{"formula": "LiMg₂Ga", "sg": "Fm3̄m", "xc": "vdW-DF-C09", "bulk modulus B [GPa]": 41}
{"formula": "Na2Nb4O11", "sg": "C2/m", "xc": "SevenNet-0+D3(BJ) (machine-learned potential)", "bulk modulus B [GPa]": 55}